First-principles data

[r2SCAN] Ba₂Ag₂NiO₂Se₂ in I4/mmm: magnetic moment per atom = 0.00 μ_B/atom
[r2SCAN] B2 PdIn, (1 1 1)-oriented surface, In-terminated, with Pd beneath: E_vac − EF = 4.47 eV
[r2SCAN] Ni₀.₅Co₁.₅MnGa in Fm3̄m, statistically disordered mixed crystal: formation energy from the elements = -0.30 eV atom⁻¹
[r2SCAN+rVV10] rock-salt calcium monoselenide, (1 0 0)-oriented surface, CaSe-terminated, with CaSe beneath: displacement of surface calcium atoms away from the middle of the slab = -0.08 Å, displacement of surface selenium atoms away from the middle of the slab = 0.05 Å
[HSE06] 2H-molybdenum(IV) sulfide in P6₃/mmc, Niᵢ (remark: further charges may be stable): zero-phonon energy for electron capture at a centre of charge +1 = 0.97 eV, E_rel (e⁻ capture at q = +1) = 0.16 eV, avg. phonon energy (e⁻ capture at q = +1) = 38 meV, Huang–Rhys factor S (lower bound, electron capture, q = +1) = 4.3, classical barrier for electron capture by multiphonon emission at a center of charge +1 = 0.99 eV, peak emission energy Eem for electron capture at charge +1 (if radiative) = 0.80 eV
[r2SCAN] CoNi₃Si₄ in Pm, (1 0 0)-oriented surface, Si-terminated, with 2 Ni beneath: E_vac − EF = 4.98 eV
[HSE06] alpha-aluminium oxide, Cuᵢ-C(O) pair (remark: the host may rearrange around C_O–Cu_i(-3); a level of C_O–Cu_i may be missing): total magnetic moment in charge state -3 = 0 μB
[r2SCAN] YBiO₄ in C2/c, V(O)×, 8f site at (0.18, 0.28, 0.67), O-rich conditions: formation energy E_f = 1.04 eV
[HSE06] hafnium(IV) silicate in I4₁/amd, Ti(Hf)-P(Si) pair (remark: P_Si–Ti_Hf(-5) may not be converged): total magnetic moment in charge state -5 = 2 μB
[HSE06 on a learned potential's paths] ordered ZnTe₀.₁₂₅Se₀.₈₇₅ in F4̄3m, Znᵢ migration, ion charge: 2, path: the easiest: diffusion barrier = 0.57 eV
[r2SCAN] Sr2GeN2 in P42/mbc, (110) surface, ending in Ge over Sr: E_vac − EF = 2.66 eV
[HSE06] ZnIn0.5Al1.5Te4 in I-4, random alloy: calculated SOC-corrected band gap = 1.90 eV, calculated Eg^dir = 2.49 eV, calculated band-gap bowing = 0.88 eV
[r2SCAN] ordered ZnSe₀.₅S₀.₅ in P3m1, (101̄0)-oriented surface, ZnS-terminated, with ZnSe beneath, from the bulk band edges: electron affinity (EA) = 3.81 eV
[r2SCAN] MgTa₂S₄ in Imm2, (0 3 1)-oriented surface, S-terminated, with TaS beneath and, on the other side, S-terminated, with Ta beneath: mean surface energy γ = 1.00 J/m^2, tensile surface stress averaged over both faces and all in-plane directions = 1.3 N/m
[r2SCAN] FeSnRuO₆ in P4₂nm, (0 0 1)-oriented surface, FeO₂-terminated, with RuO₂ beneath: E_vac − EF = 5.49 eV
[r2SCAN+rVV10] Nb₃TeSe₃ in P6₃/m, statistically disordered mixed crystal: average nearest-neighbor distance d(Nb–Te) = 2.82 Å, average nearest-neighbor distance d(Nb–Se) = 2.68 Å
[r2SCAN with HSE06 band edges] rutile germanium oxide, Al(Ge) (remark: further charges may be stable): (-1/0) charge transition level above the VBM = 0.71 eV, (-1/0) charge transition level below the CBM = 3.03 eV
[r2SCAN+U] 4H-strontium manganese trioxide, (101̄2)-oriented surface, terminated by a half-occupied layer of O, with Mn beneath, from the bulk band edges: electron affinity (EA) = 3.87 eV
[r2SCAN+rVV10] InSiS₃ in P3̄1m, (0001)-oriented surface, terminated by 3 S, with Si beneath: energy per unit area to cleave the crystal = 16.9 meV/Å^2, directionally averaged tensile surface stress = 0.0 N/m
[HSE06] Ag₂CdO₄ in I4₁/a, Cl(O) (remark: further charges may be stable): (0/+1) charge transition level above the VBM = 1.67 eV, (0/+1) charge transition level below the CBM = 0.48 eV
[r2SCAN with HSE06 band edges] zircon-type cerium(IV) orthosilicate, Al(Si): (-1/0) charge transition level above the VBM = 0.44 eV, (-1/0) charge transition level below the CBM = 2.74 eV
[r2SCAN with HSE06 band edges] chalcopyrite cadmium germanium diphosphide in I4̄2d, Er(Cd) (remark: 4f levels left out): (0/+1) charge transition level above the VBM = 1.62 eV, (0/+1) charge transition level below the CBM = 0.05 eV
[r2SCAN+rVV10 with HSE06 band edges] titanium(IV) fluoride in Pnma, Liᵢ, in the growth regime where the defect forms most readily (remark: further charges may be stable): ΔHf (EF = E_VBM + Eg/2) = -2.44 eV
[r2SCAN with HSE06 band edges] Ca₂MgO₃ in P3̄m1, Oᵢ (remark: further charges may be stable): (0/+1) charge transition level above the VBM = 0.90 eV, (0/+1) charge transition level below the CBM = 4.83 eV, (-2/0) charge transition level above the VBM = 3.52 eV, (-2/0) charge transition level below the CBM = 2.21 eV
[HSE06] (H₃O)₂ZrF₆ in C2/c, (1 1 2̄)-oriented surface, F-terminated, with H beneath, from the bulk band edges: ionisation energy = 10.82 eV
[r2SCAN] Sc5TaC4 in C2/m, (20-1) surface, ending in Sc over Sc and 2 C: E_vac − EF = 3.50 eV
[r2SCAN] LaNiSb in F-43m, (111) surface, ending in half a plane of La over Ni, from the bulk band edges: ionisation energy = 2.10 eV
[HSE06] zinc telluride in F4̄3m, Hfᵢ migration, zinc-blende, charge state +2: energy barrier for three-dimensional migration = 0.89 eV
[r2SCAN] Cs3(B12H12)Cl in R-3m, (10-11) surface, ending in half a plane of Cs2Cl over H, from the bulk band edges: electron affinity (EA) = 0.18 eV
[r2SCAN with HSE06 band edges] Nb₂P₄O₁₅ in P2₁, S(O), site 2a: 0.16 0.21 0.32 (remark: further charges may be stable): zero-phonon energy for electron capture at a centre of charge +1 = 2.82 eV, E_rel (e⁻ capture at q = +1) = 2.22 eV, avg. phonon energy (e⁻ capture at q = +1) = 42 meV, Huang–Rhys factor S (lower bound, electron capture, q = +1) = 52.4, classical barrier for electron capture by multiphonon emission at a center of charge +1 = 0.04 eV
[r2SCAN] Sr₂MnZrS₅ in Cmc2₁, (0 1 0)-oriented surface, terminated by a half-occupied layer of S, with MnS beneath: filled surface-state level above Ev = 0.81 eV, directionally averaged tensile surface stress = 0.6 N/m
[r2SCAN+rVV10] samarium ditelluride in P4/nmm, (1 0 0)-oriented surface, SmTe₂-terminated, with SmTe₂ beneath: directionally averaged tensile surface stress = 0.8 N/m